First-principles data

crystal; case; theory; remark; initial-state part of the Sb 3d5/2 shift (relative to Sb bonded to 3 N in gaseous Sb(NMe2)3) [eV]
(101) face of alpha-cristobalite SiO2 carrying 4.9 hydroxyls per square nanometre as single silanols; "Sb atom (in C2H7NOSb; bonded to O and N, and to O of the surface) of the adsorbed product of the step O-Sb(NMe2)2* + H2O → O-Sb(NMe2)(OH)* + HNMe2 (earlier: Sb(NMe2)3 binds at O-H and loses NMe2 as HNMe2), coverage 0.61 per nm²"; r²SCAN ΔSCF on r²SCAN+rVV10 geometries; "not checked against measurements; the product may have lower forms"; 2.09